When the gas-phase dissociative electron attachment e⁻ + MoMeF4 → MoMeF3⁻ + F is calculated with PBE0-D3(BJ)//ωB97X-D3(BJ) (remark: not checked against measurements), the thermochemical threshold energy at 0 K is 2.76 eV.
We ran r2SCAN+rVV10 on Sr-doped polar orthorhombic ZrO$_2$ (Pca2₁) with Sr on 3.12% of cation sites and charge-compensating vacancies on 1.56% of O sites (biaxially strained (-1%) (001) film, single Zr$_{31}$SrO$_{63}$ SQS, coherent polarization reversal, O-crossing path through Pbcm (cation planes traversed)) (remark: this method missed its lab check; real films switch at far lower fields) and found that its intrinsic coercive field from the path's steepest slope (forward) is 15.1 MV/cm and its intrinsic coercive field from the path's steepest slope (backward) is 15.1 MV/cm.
We ran r2SCAN+rVV10 on Ti_6 cluster on the clean TaC(100) surface (energetically best mounded or standing shape) and found that its shortest Ti-Ti distance within the cluster is 2.42 Å, its shortest distance to a surface C atom is 2.00 Å, its net Bader charge on the cluster is 3.04 e, its net Hirshfeld spin moment on the cluster is 3.0 μB and its adhesion energy against the free cluster frozen in this shape (positive if bound) is 16.51 eV.
When the bond-breaking step that turns adsorbed IrH(PF$_3$) into adsorbed Ir(PF$_3$) plus hydrogen adatom on Al/Ir-terminated IrAl(110) is calculated with r2SCAN+rVV10//rev-vdW-DF2 (remark: the same calculation in rev-vdW-DF2 missed its lab check), the activation barrier from the adsorbed reactant is 0.43 eV.
We ran rev-vdW-DF2 on r2SCAN+rVV10 geometries on one CH4 molecule in amorphous SiCN:H with a hydrogen content of 21 at.% (simulation cell Si$_{46}$N$_{32}$C$_{26}$H$_{28}$) (one simulation cell's bottleneck, Si7C5N2 ring, centered 1.33 Å from the closest atom of the pristine glass, closest contact H···H = 1.50 Å) (remark: not checked against measurements; the glass is a bond-switching model; bonds of the glass change; for the intact gas, which may also react with the glass) and found that its barrier to permeation (highest point of the easiest path through the glass, relative to the free gas) is 5.48 eV and its barrier to diffusion (highest point of the easiest path through the glass, relative to the lowest site) is 5.85 eV.
When the band of the umbrella of CH3 bonded to N (6 modes per cell) at the reacting site after the step Ge-H* + Hf(NMe2)4 → Ge-Hf(NMe2)3* + HNMe2 on H-passivated Ge(100)-2×1 surface made up of H–Ge–Ge–H dimers (A$_{cell}$ = 1.3 nm²) is calculated with PBEsol (remark: not checked against measurements; the product may have lower forms), the infrared intensity (per cell, field normal to the surface) is 9.4 km/mol.
We ran r2SCAN+rVV10//rev-vdW-DF2 on Al(CH3)3 adsorbed on Al-terminated RuAl(100) precovered with 1.9 tmm per nm² (1.07 nm² cell, tmm: trimethylenemethane) (remark: the same calculation in rev-vdW-DF2 missed its lab check on clean surfaces) and found that its adsorption energy (negative if bound) is -1.76 eV and its change in adsorption energy from the clean surface (positive if weaker) is -0.05 eV.
We ran r2SCAN+rVV10 on a rearranged form of fluorinated wurtzite ZnO(10-10), with F, after replacing 1.5 O per nm² by 2 F each (1.34 nm² cell) (remark: a rebuilt layer, which a real surface needn't reach) and found that its highest occupied level of the slab's upper half (relative to vacuum) is -7.80 eV and its lowest unoccupied level of the slab's upper half (relative to vacuum) is -5.98 eV.
When a single SnSe$_2$ sheet on a polar monolayer In$_2$S$_3$ substrate of the α-In$_2$Se$_3$ structure type (1×1-on-1×1 heterostructure, misfit strain in the polar layer, its tetrahedral side in contact, its dipole directed toward SnSe$_2$) is calculated with rev-vdW-DF2 (remark: not checked against measurements), the valence band maximum relative to the vacuum above is -5.717 eV and the conduction band minimum relative to the vacuum above is -5.443 eV.
We ran LAK on r2SCAN geometries on a Zn atom (bonded to 5 O; 4.00 Å from the defect) at an O vacancy (charge +2; the missing O was bonded to 1 In and 3 Zn; nearest metals Zn at 2.0 Å, In at 2.3 Å, Zn at 2.4 Å, Zn at 2.5 Å and In at 3.6 Å) in In-Ga-Zn oxide (amorphous, 5:1:6 metal atomic ratio) (remark: such values missed their lab check; a learned potential made the glass) and found that its quadrupole coupling C_Q of ⁶⁷Zn is 22.0 MHz.
When a tetragonal PbTiO$_3$(001) thin film (space group P4mm) with platinum (001) top and bottom electrodes shorted together (17 cation planes thick, ending in TiO2, fcc Pt strained to fit the film, abrupt single-domain model, with Nb in place of all the outermost cations at its top interface, polarized away from the top interface) is calculated with LDA on r2SCAN+rVV10 geometries (remark: not checked against measurements; a band edge may be pinned at the Fermi level), the shift of the top interface's electron barrier from the stoichiometric interface's is -0.36 eV.
We ran r2SCAN + Boltzmann transport with a constant mean free path on RuAl$_6$ in Cmcm, orthorhombic (relaxed using the r2SCAN functional, b the shortest axis and c the longest) (remark: this method missed its lab check; the bands' parts of the mean Hall coefficient nearly cancel, so unequal scattering could change even its sign; so anisotropic that a polycrystal's value can lie far from the mean) and found that its apparent carrier density from the size of the mean Hall coefficient at 295 K is 2.19 ×10²² cm⁻³ and its Hall mobility at 295 K per nm of mean free path is 1.15 cm²/(V s).
When a surface Si atom (bonded to 3 Si, and to Hf of the adsorbate; 0.2 Å above the adsorbate-free surface's top heavy atom) beside the adsorbed product of the step Si-H* + Hf(NEtMe)4 → Si-Hf(NEtMe)3* + HNEtMe on hydrogen-passivated Si(100)-2×1 surface with a single H on every dimer atom (surface coverage 0.85 nm⁻²) is calculated with r2SCAN on r2SCAN+rVV10 geometries (remark: the product may have lower forms), the Bader charge of Si (ground state) is -0.22 e and the Bader charge of Si (with the core hole, counting its charge) is -1.36 e.
We ran harmonic transition-state theory on optB88-vdW//rev-vdW-DF2 on the reaction SiI3OC(CH3)(CHC(CH3)(O))* → SiI2OC(CH3)(CHC(CH3)(O))* + I* on Si-terminated CoSi2(111) (remark: the same calculation in rev-vdW-DF2 missed its lab check on barriers) and found that its log10 of the backward rate constant in s⁻¹ (300 °C, per site at unit coverages) is -4.0 and its log10 of the reaction probability per collision from the gas (300 °C) is 0.0.
When a complex of a Ge substitutional on Si and an O substitutional on N in beta-silicon nitride (charge 0, spin 1/2, on the N site with 3 Si at a mean 1.73 Å, about Cs symmetry, nucleus: Ge with 3 N at 1.84 to 1.86 Å, part of the defect and with the most spin) is calculated with r2SCAN on HSE06 geometries (remark: this charge is never the stable one), the quadrupole coupling eQVzz/h of ⁷³Ge is 8.18 MHz and the net spin on the atom (in its Voronoi cell) is 0.513 electrons.
We ran r2SCAN on a Ga atom (bonded to 4 O at 1.81 to 1.89 Å) in In-Ga-Zn oxide (amorphous, 1:1:2 metal atomic ratio) (non-defective cell, melt-quench realization 5) (remark: such values missed their lab check; a learned potential made the glass) and found that its quadrupole coupling C_Q of ⁷¹Ga is -11.7 MHz and its field-gradient asymmetry η is 0.79.
We ran r2SCAN on an interstitial Ta atom in HZO in P$\bar{1}$, triclinic (ordered alloy) (remark: this charge state isn't settled) and found that its Bader charge of the Ta atom (defect charge +3) is 2.30 e.
We ran PBEsol ΔSCF on r2SCAN+rVV10 geometries on a C atom (bonded to 3 H and N; one of 2 alike) of intact adsorbed SiMe3(NMe2) on OH-terminated m-HfO$_2$($\bar{1}$11) (terminal OH: 2.3 nm⁻², bridging OH: 2.3 nm⁻²) (surface coverage 0.76 nm⁻²) (remark: its lab check passed, but had no case like this) and found that its core-level C 1s binding energy (from the vacuum level of the adsorbate-free surface, calibrated to one measured line) is 290.42 eV.
When monoclinic (P21/c) Hf0.5Zr0.5O2 with Mn on 9.38% of the cation sites and compensating vacancies on 4.69% of the O sites (stress-free, one quasi-random Zr15Hf14Mn3O61 cell) is calculated with r2SCAN (remark: not checked against measurements), the mean optical permittivity is 4.64.
When layered hexagonal (held flat) GaN with Sc on 16.7% of the cation sites (stress-free, one quasi-random Ga40Sc8N48 cell) is calculated with HSE06 on r2SCAN+rVV10 geometries (remark: this method missed its lab check), the computed band gap (counting any defect levels) is 2.77 eV.
When the Li + K system (two neutral atoms in free space) (lowest state found, referenced to the free atoms) is calculated with scalar-relativistic r2SCAN (remark: not checked against measurements), the interaction energy (0.05 Å apart) is 11631.1 eV, the interaction energy (0.07 Å apart) is 7419.6 eV, the interaction energy (0.1 Å apart) is 4420.1 eV, the interaction energy (0.125 Å apart) is 3124.6 eV, the interaction energy (0.15 Å apart) is 2326.8 eV and the interaction energy (0.2 Å apart) is 1431.8 eV.
When an O atom (bonded to 2 Hf at 2.13 to 2.22 Å and 2 Zr at 2.20 to 2.26 Å; 4.9 Å from the defect's centre; 2.4 Å into the orthorhombic Hf0.5Zr0.5O2 from the interface) at an O vacancy (charge 0; 2.1 Å into the amorphous SiO2 from the interface) in a stack of layer of (100)-oriented o-Hf$_{0.5}$Zr$_{0.5}$O$_2$ with an amorphous SiO$_2$ underlayer is calculated with HSE06 (remark: one small model of the interface; the alloy is an ordered stand-in), the intrinsic-atomic-orbital (IAO) charge of O (ground state) is -0.82 e.
We ran PBEsol on HSE06 geometries on B on Ga's site next to interstitial N in wurtzite GaN in P63mc (charge 0, spin 1/2, about Cs symmetry, nucleus: Ga with 4 N at 1.92 to 1.94 Å, 2.97 Å from the atom with the most spin) and found that its quadrupole coupling eQVzz/h of ⁶⁹Ga is 11.6 MHz and its net spin on the atom (in its Voronoi cell) is 0.002 electrons.
When MoO$_2$(CH$_3$)I on the (110) surface of molybdenum is calculated with rev-vdW-DF2 (remark: this method missed its lab check), the formation energy (against Mo(s), CH4(g), HI(g), H2O(g) and H2(g)) is -4.20 eV.
When the electron-induced ion-pair dissociation of gaseous BCl(PH$_3$) into PH$_3$⁺ and BCl⁻ is calculated with r2SCAN-D4//ωB97X-D3(BJ) (remark: not checked against measurements; a ground state's spin is unsure; the neutral has a lower form), the thermochemical threshold energy at 0 K is 9.57 eV.
When an O atom (bonded to 1 H at 0.97 Å, 1 Al at 1.94 Å and 1 Ga at 1.95 Å; bonded to the added H; 0.8 Å into the amorphous InGaZnO4 from the interface) at a Ga vacancy with added 2 H (charge +1; 2.0 Å into the amorphous InGaZnO4 from the interface) in a stack of amorphous Al2O3 on amorphous InGaZnO4 is calculated with r2SCAN ΔSCF on HSE06 geometries (remark: atoms' shifts narrowly missed their lab check; one small model of the interface; includes a wider rearrangement of the stack; a lower structure may be missing), the core-level O 1s binding-energy shift (relative to the same atom without the defect) is 1.68 eV.
We ran RPBE-D3//r2SCAN+rVV10 on HfI$_4$ adsorbed on a bare Cu$_2$O(111) slab (undissociated, 0.81 molecules/nm²) (remark: not checked against measurements; partly dissociated, with a bond stretched by over 18%; the surface is metastable, as it has a lower form; at best metastable, as a reacted form is lower in r2SCAN+rVV10; a bond of the surface opens) and found that its adsorption energy (negative if bound) is -4.88 eV.
When the reaction O-H* + Hf(NO3)4 → O-Hf(NO3)3* + HNO3 on amorphous WO$_3$ slab with a surface OH density of 4.1 per nm², modeling the native oxide on tungsten (A = 1.46 nm², P = 10 Pa) is calculated with transition-state theory on optB88-vdW//r2SCAN+rVV10 (remark: r2SCAN+rVV10 missed its lab check on sticking probabilities; a higher saddle may lie on the way; an upper limit; no saddle was found; one patch of a glass that a learned potential made; the path is probably at a poor site), the log10 of the net rate per site in s⁻¹, ignoring competing reactions (150 °C) is 4.1, the log10 of the net rate per site in s⁻¹, ignoring competing reactions (250 °C) is 4.0, the log10 of the net rate per site in s⁻¹, ignoring competing reactions (350 °C) is 4.0 and the log10 of the net rate per site in s⁻¹, ignoring competing reactions (450 °C) is 4.0.
When an O atom (bonded to 2 Ga and 1 Zn; 2.40 Å from the defect) at interstitial H (charge +1; as a hydroxyl; nearest metals Ga at 2.5 Å, In at 2.8 Å, In at 2.9 Å, In at 3.0 Å and In at 3.0 Å) in low-density amorphous InGaZnO$_4$ (4.75 g/cm³) is calculated with r2SCAN (remark: such values missed their lab check; a learned potential made the glass; includes a lasting rearrangement of the glass), the quadrupole coupling C_Q of ¹⁷O is 5.30 MHz and the field-gradient asymmetry η is 0.54.
When the reaction Si-O + HF → Si-F + H-O of one molecule with one Si-O bond in low-density amorphous SiO$_2$ network (one bond selected for low E$_{TS}$, r = 1.62 Å, CN(attacked Si) = 4 O, CN(leaving O) = 2 Si, θ(Si–O–Si) = 129°) is calculated with r2SCAN+rVV10 (remark: not checked against measurements; the glass is a bond-switching model), the energy of the molecule beside the bond before it reacts (relative to the free gas and the empty glass) is -0.37 eV.
When an isolated pair of neutral Sr and Ir atoms (lowest electronic state found) is calculated with scalar-relativistic r2SCAN, the highest occupied orbital energy (0.35 Å apart) is -4.51 eV, the highest occupied orbital energy (0.4 Å apart) is -3.52 eV, the highest occupied orbital energy (0.45 Å apart) is -1.90 eV, the highest occupied orbital energy (0.5 Å apart) is -2.00 eV, the highest occupied orbital energy (0.6 Å apart) is -2.44 eV and the highest occupied orbital energy (0.7 Å apart) is -2.24 eV.
We ran HSE06-D3//r2SCAN+rVV10 on Ta(NtBu)(NEt2)3 adsorbed on hydroxylated bixbyite Y2O3(111), with 3.1 bridging OH per nm² (undissociated, 0.52 molecules/nm²) (remark: not checked against measurements) and found that its adsorption energy (negative if bound) is -1.83 eV.